rhombohedral SrCrF6 (space group R-3m)
functional: PBEsol
DOS within ~0.2 eV of EF: 0.862 states/eV per atom
spin polarization ratio near the Fermi energy: 100 %
largest local magnetic moment (spin contribution): 1.603 μ_B